Computed values

Compound; Symmetry; Functional; mh* (harmonic average over directions) [m₀]
ordered Ca2AlGeAs0.5P0.5; Pm; mTASK; 0.282